crystal, space group, case, theory, remark, result
Al₂Ga₂N₃As, "P3m1, No. 156", under uniaxial strain of -3.6% in the [0001] direction, PBEsol, -, calculated VBM–CBM gap 0.00 eV
UCuGa, "P-62m, No. 189", -, HSE06, doubtful: it relaxed to a cell whose proportions differ from the given one's by over 8%, average volume per atom 19.0 Å3/atom
Be₂Hf, "P6/mmm, No. 191", -, r2SCAN, -, lowest zone-center optical phonon frequency (negative if imaginary) 376.1 1/cm
RbTaBr3, P63/mmc, -, PET-OMat-S (machine-learned potential), -, ΔEf -1.02 eV/atom
GaB₂NAs₂, "P3m1, No. 156", -, SevenNet-0 (machine-learned potential), -, average volume per atom 13.7 Å3/atom
Ru₆Ag₆CuNi₃, "Fmm2, No. 42", -, PBEsol, -, average volume per atom 13.9 Å3/atom
Hf₃S₂Te₄, "P3m1, No. 156", -, LAK, -, calculated VBM–CBM gap 0.00 eV
HfTi2CrC4, C2/m, -, PBEsol, -, average volume per atom 10.1 Å3/atom